Calculated properties

crystal	case	functional	remark	result
non-crystalline SiO2 with 4.1 surface OH groups per square nanometer	reaction O-H* + Ru(EtCp)(dmpd) → O-Ru(EtCp)* + Hdmpd (Ru(EtCp)(dmpd) = (2,4-dimethylpentadienyl)(ethylcyclopentadienyl)ruthenium) at a full inhibitor layer of acetic acid (bound by AcOH + OH* → C2H3O2* + H2O; 3.4 per nm²), cell footprint 1.45 nm², gas pressure set to 10 Pa	transition-state theory on rev-vdW-DF2//r2SCAN+rVV10	not checked against measurements; crowded by its periodic images; from a constrained structure, not a true saddle; one patch of a glass that a learned potential made; the slab has a lower form; with estimated vibrations	Ea(from adsorbed state, 250 °C) in the Arrhenius rate law 1.67 eV; base-10 logarithm of the unimolecular rate constant from the adsorbed state in s⁻¹ at 250 °C -2.8
non-crystalline Al2O3 with 7.2 surface OH groups per square nanometer	reaction [C4H10O3Si]H* + MoO2Cl2 → [C4H10O3Si]MoO2Cl* + HCl at a full inhibitor layer of butyltrihydroxysilane (bound by Si(nBu)(OH)3 + OH* → SiC4H11O3* + H2O; 3.6 per nm²), cell footprint 1.11 nm², gas pressure set to 10 Pa	transition-state theory on r2SCAN+rVV10	not checked against measurements; an unconfirmed saddle; one patch of a glass that a learned potential made; the slab has a lower form; with estimated vibrations	Ea(from adsorbed state, 400 °C) in the Arrhenius rate law 0.83 eV; log10 of the attempt frequency for reaction from the adsorbed state in s⁻¹ at 400 °C 13.2; base-10 logarithm of the unimolecular rate constant from the adsorbed state in s⁻¹ at 400 °C 7.0; log10 of the reactive uptake coefficient at 400 °C -4.1
clean Ru(0001)	reaction Hf(OiPr)4 → C12H27HfO4* + H* (by C-H scission; Hf(OiPr)4 = tetraisopropoxohafnium) at a full inhibitor layer of (dimethylamino)trimethylsilane (bound by SiMe3(NMe2) → SiC5H14N* + ½ H2; 1.9 per nm²), cell footprint 1.57 nm², gas pressure set to 10 Pa	transition-state theory on optB88-vdW//r2SCAN+rVV10	not checked against measurements; an unconfirmed saddle; the inhibitors move aside, over an unknown barrier; with estimated vibrations	Ea(from adsorbed state, 250 °C) in the Arrhenius rate law 0.35 eV; base-10 logarithm of the unimolecular rate constant from the adsorbed state in s⁻¹ at 250 °C 8.0; base-10 logarithm of the reverse rate coefficient in s⁻¹ at 250 °C 8.2; log10 of the reactive uptake coefficient at 250 °C -5.5
non-crystalline HfO2 with 6.7 surface OH groups per square nanometer	reaction O-H* + Hf(NMe2)4 → O-Hf(NMe2)3* + HNMe2 (Hf(NMe2)4 = tetrakis(dimethylamido)hafnium) at a full inhibitor layer of (diethylamino)trimethylsilane (bound by SiMe3(NEt2) + H* → SiC3H9* + C4H11N; 2.5 per nm²), cell footprint 1.19 nm², gas pressure set to 10 Pa	transition-state theory on rev-vdW-DF2//r2SCAN+rVV10	not checked against measurements; one patch of a glass that a learned potential made; the top may be a constrained point on the way into the layer; with estimated vibrations	Ea(from adsorbed state, 250 °C) in the Arrhenius rate law 1.53 eV; base-10 logarithm of the unimolecular rate constant from the adsorbed state in s⁻¹ at 250 °C -4.9; log10 of the reactive uptake coefficient at 250 °C -18.1
amorphous Si3N4 with 4.3 NH2 and 4.3 NH per nm²	reaction N-H* + HfCl4 → N-HfCl3* + HCl at a full inhibitor layer of butanal (bound by butanal → C4H8O*; 0.9 per nm²), 1.16 nm² cell, gas at 10 Pa	transition-state theory on ωB97M-V//r2SCAN+rVV10	not checked against measurements; from a constrained structure, not a true saddle; its edge-sharing tetrahedra may be unusually reactive; one patch of a glass that a learned potential made; the slab has a lower form; with estimated vibrations	Ea(from adsorbed state, 250 °C) in the Arrhenius rate law 0.79 eV; base-10 logarithm of the unimolecular rate constant from the adsorbed state in s⁻¹ at 250 °C 5.5; base-10 logarithm of the reverse rate coefficient in s⁻¹ at 250 °C 12.1; log10 of the reactive uptake coefficient at 250 °C 0.0
clean W(110)	reaction HfCp(NMe2)3 → C11H22HfN3* + H* (by C-H scission; HfCp(NMe2)3 = (cyclopentadienyl)tris(dimethylamido)hafnium) at a full inhibitor layer of (dimethylamino)trimethylsilane (bound by SiMe3(NMe2) → SiC5H14N* + ½ H2; 2.0 per nm²), cell footprint 1.48 nm², gas pressure set to 10 Pa	transition-state theory on rev-vdW-DF2//r2SCAN+rVV10	not checked against measurements; the inhibitors move aside, over an unknown barrier; with estimated vibrations	Ea(from adsorbed state, 250 °C) in the Arrhenius rate law 1.14 eV; base-10 logarithm of the unimolecular rate constant from the adsorbed state in s⁻¹ at 250 °C -2.8; base-10 logarithm of the reverse rate coefficient in s⁻¹ at 250 °C 4.3; log10 of the reactive uptake coefficient at 250 °C -17.2
clean (100) surface of TiN	reaction Ru(EtCp)2 → C14H17Ru* + H* (by C-H scission, on the surface's metal atoms; Ru(EtCp)2 = bis(ethylcyclopentadienyl)ruthenium) at a full inhibitor layer of methanethiol (bound by MeSH → CH3S* + ½ H2; 6.2 per nm²), less one molecule per cell,, cell footprint 1.78 nm², gas pressure set to 10 Pa	transition-state theory on rev-vdW-DF2//r2SCAN+rVV10	not checked against measurements; a higher saddle may lie on the way; with estimated vibrations	Ea(from adsorbed state, 250 °C) in the Arrhenius rate law 2.54 eV; base-10 logarithm of the unimolecular rate constant from the adsorbed state in s⁻¹ at 250 °C -11.0; base-10 logarithm of the reverse rate coefficient in s⁻¹ at 250 °C 8.8; log10 of the reactive uptake coefficient at 250 °C -24.6
clean Cu(111)	reaction RuO4 → RuO3* + O* at a full inhibitor layer of aniline (bound by aniline → C6H6N* + ½ H2; 5.4 per nm²), less one molecule per cell,, cell footprint 1.48 nm², gas pressure set to 10 Pa	transition-state theory on optB88-vdW//r2SCAN+rVV10	not checked against measurements; from a constrained structure, not a true saddle; the adsorbed precursor is ionized, so this holds only at about one per cell; the rate leaves out the wait in a deeper state, so may be far too fast; the top may be a constrained point on the way into the layer; with estimated vibrations	Ea(from adsorbed state, 250 °C) in the Arrhenius rate law 1.13 eV; base-10 logarithm of the unimolecular rate constant from the adsorbed state in s⁻¹ at 250 °C 1.1